When substitutional Ti on the Bi site (Ti_Bi) in LuBiO3 (Pnma) (12.5% Ti-doped) is calculated with PBEsol, the calculated energy separation between the highest filled and lowest empty states is 0.494 eV. When a neutral I vacancy (V_I) in TlMnSbI6 (P312) (calculated in a cell of 27 atoms) is calculated with optB88-vdW (remark: doubtful: the moment doesn't fit the electron count, so bands are partly filled on this k-mesh), the total spin magnetic moment of the cell is 15 Bohr magnetons and the max. atomic spin moment m_s is 4.570 Bohr magnetons. We ran r2SCAN on the (110) surface of Mo4Rh5Zn (P4/mmm) (3.9 Å film) and found that its work function φ is 4.56 eV. When the HfZrMoZn (110) surface (P4mm) (9.5 Å thick layer) is calculated with HSE12+SOC, the electronic density of states near the Fermi level (within about 0.2 eV) is 0.624 states/eV per atom.